vdW-DF-C09 run on In2AuAg2Sb2 in P-1, #2 (remark: doubtful: it includes the strain energy of another functional's geometry) finished: mixing energy relative to Au3In2Sb2 and Ag3In2Sb2 in the C2/m structure = 1.447 meV/atom